DFT results

PBE gives half-Heusler InLiSn (F-43m, no. 216) an E_f of -0.19 eV atom⁻¹.
PBE predicts that Be4CuMn (F-43m, no. 216) has an E_f of -0.07 eV atom⁻¹.
r2SCAN+rVV10 gives Ra3As2S8 (P21/c) an E_f of -1.30 eV atom⁻¹.
r²SCAN gives CoH3Mg (R-3c, no. 167) an E_f of -0.21 eV atom⁻¹.
r²SCAN gives Be2PdS3 (P-4m2, no. 115) an E_f of -0.96 eV atom⁻¹.
r²SCAN predicts that Ca2O8Rh3 (R-3m, no. 166) has an E_f of -1.66 eV atom⁻¹.
r²SCAN gives CuFe2NaS4 (P1, no. 1) an E_f of -0.69 eV atom⁻¹.
PBEsol gives As3Co3Ge4Na2Ni9 (P-6, no. 174) an E_f of -0.30 eV atom⁻¹.
r2SCAN+rVV10 predicts that Ag2NbRbS4 (P1, no. 1) has an E_f of -0.83 eV atom⁻¹.
r2SCAN+rVV10 predicts that OsC3O3I3 (P-1) has an E_f of -0.57 eV atom⁻¹.
r2SCAN+rVV10 predicts that Ag3FeI6 (R-3, no. 148) has an E_f of -0.24 eV atom⁻¹.
HSE06 gives As2BaSn2 (P-3m1, no. 164) an E_f of -0.55 eV atom⁻¹.
r²SCAN predicts that Fe8CoGa (P4/m) has an E_f of -0.08 eV atom⁻¹.
r²SCAN predicts that Na2FeOsO6 (P21/c) has an E_f of -1.52 eV atom⁻¹.
r²SCAN predicts that BC3KN3 (P-31m, no. 162) has an E_f of -0.14 eV atom⁻¹.
r2SCAN+U gives FeV2O4 (I41/amd) an E_f of -2.25 eV atom⁻¹.